First-principles data

At the r2SCAN+rVV10 level, PtTeSe (P2_1/m) shows a ΔEf of -0.42 eV/atom.

At the r2SCAN+rVV10 level, KHgNbBr6 (P-31c) shows a ΔEf of -1.03 eV/atom.

At the r2SCAN level, CsTaV2O8 (P2_1/m) shows a ΔEf of -2.74 eV/atom.

According to r2SCAN+rVV10, C6H6ONBr (P2_1) has a ΔEf of -0.14 eV/atom.

At the r2SCAN+rVV10 level, Rb3CeAc2Se6 (C2/m) shows a ΔEf of -2.06 eV/atom.

According to r2SCAN, full-Heusler Fe2NbGa (Fm-3m) has a ΔEf of -0.14 eV/atom.

According to r2SCAN, Ag14ZnSn (Amm2) has a ΔEf of 0.01 eV/atom.

According to r2SCAN, HfIn2 (Pnma) has a ΔEf of -0.23 eV/atom.

At the r2SCAN level, Ba2LaRuO6 (C2/m) shows a ΔEf of -2.65 eV/atom.

At the r2SCAN level, Ba2Ag3GaAl4 (P-4m2) shows a ΔEf of -0.26 eV/atom.

According to r2SCAN+rVV10, BaIrSb2 (Cmcm) has a ΔEf of -0.79 eV/atom.

According to r2SCAN, BiPtSe (P3m1) has a ΔEf of -0.33 eV/atom.